We ran r²SCAN+rVV10 on Cu2Si in R-3m and found that its mean density of states in a window of roughly ±0.2 eV centred on E_F is 0.248 states/eV per atom.

We ran optB88-vdW on OTa6 in C2/m (-1.2% biaxial strain in the (001) plane) and found that its mean density of states in a window of roughly ±0.2 eV centred on E_F is 0.544 states/eV per atom.